DFT results

## Cu3LaAl2O6 (C2/m)
SevenNet-l3i5 (machine-learned potential) results
remark: doubtful: the cell and its end members may not have kept one structure
mixing energy relative to CuAlO2 and CuLaO2 in the R-3m structure: 133.0 meV per atom